r²SCANh gives trigonal Ga2AlIn3N6 (P31m, trigonal) (remark: doubtful: it includes the strain energy of another functional's geometry) an energy of mixing from InGaN2 and InAlN2 in the P3m1 structure of -1.446 meV/atom.